DFT results

Q: What does optB86b-vdW give for LaInH6 (space group R-3m)?
A: The volume is 10.7 Å³/atom.